Simulation summary

HSE gives a nearest-neighbor F_i–P_N pair in wurtzite gallium(III) nitride (P6_3mc, no. 186) (charge 0, spin 1/2, about Cs symmetry, nucleus: Ga with 4 N at 1.96 to 2.01 Å and 1 F at 2.08 Å, 3.75 Å from the atom with the most spin, mean of 2 alike) (remark: this charge is never the stable one; the isotropic part lacks core polarization) a ⁶⁹Ga principal hyperfine coupling constant (smallest in magnitude) of -10.6 MHz, an intermediate-magnitude principal value of the ⁶⁹Ga hyperfine tensor of -12.0 MHz and a largest-magnitude principal value of the ⁶⁹Ga hyperfine tensor of -12.1 MHz.
HSE gives P on O's site in β-Ga2O3 (C2/m) (charge 0, spin 1/2, on the O site with 3 Ga at a mean 1.91 Å, about Cs symmetry, nucleus: Ga with 4 O at 1.84 to 1.87 Å, 3.06 Å from the atom with the most spin, mean of 2 alike) (remark: this charge is never the stable one; the isotropic part lacks core polarization) a ⁶⁹Ga principal hyperfine coupling constant (smallest in magnitude) of -25.6 MHz, an intermediate-magnitude principal value of the ⁶⁹Ga hyperfine tensor of -29.0 MHz and a largest-magnitude principal value of the ⁶⁹Ga hyperfine tensor of -29.6 MHz.